Crystal	Space group	System	Functional	Remark	ΔE_sub [eV]
TaS2 (tantalum(IV) sulfide)	R-3m	Br replacing S (site 2 of 2), 1 in every 16 substituted	LDA	-	0.26
sudovikovite (platinum diselenide)	-	Pb replacing Pt, 1 in every 9 substituted	HSE06+D3(BJ)	doubtful: it includes the strain energy of another functional's geometry	1.79
Sc3ZrGe2C2	P3m1	Hf replacing Sc (site 1 of 3), 1 in every 12 substituted	PET-OMAD-S (machine-learned potential)	-	-0.52
TaW5Mo3	P-1	Hf substituting for Ta, 1 in 4	r²SCAN	-	0.37
MgPbSnS3	P3m1	Al replacing Sn, 1 in every 4 substituted	PET-OMat-S+D3(BJ) (machine-learned potential)	-	-0.08
ScNbCo4	F-43m	Zn replacing Co, 1 in every 16 substituted	GGA-PBEsol	-	0.26
Ir2Si	Pnma	Li replacing Si, 1 in every 8 substituted	HSE	doubtful: it includes the strain energy of another functional's geometry	1.45
TaVRh6	P4/mmm	Hf replacing Ta, 1 in every 4 substituted	r²SCAN	doubtful	-0.63
Ga4Al4P7As	Cm	C replacing P (site 6 of 7), 1 in every 21 substituted	HSE	-	2.98
Ti2Rh	I4/mmm	Ta substituting for Ti, 1 in 18	vdW-DF-cx	doubtful: it includes the strain energy of another functional's geometry	0.42
HfZrCN	P3m1	O substituting for N (site 1 of 3), 1 in 9	HSE	-	-1.28
SrAu3Zn2	P6/mmm	Sn replacing Zn, 1 in every 12 substituted	r²SCAN	-	0.45
In3GaSe4	Cm	Zn replacing In (site 3 of 3), 1 in every 12 substituted	r2SCAN+rVV10	doubtful: it includes the strain energy of another functional's geometry	0.65
AgP2VS6	-	Zn substituting for P in a sheet, 1 in 4	HSE	not the ground state	2.16
BaSr2Cu	R3m	Sc substituting for Sr (site 1 of 2), 1 in 14	HSE	-	0.91
chalcopyrite ZGP	-	Au replacing Ge, 1 in every 8 substituted	MS-B86bl	doubtful: it includes the strain energy of another functional's geometry	2.01